We ran GGA-PBEsol on an ultrathin sheet of MoWTe4 and found that its calculated minimum direct energy gap is 1.178 eV.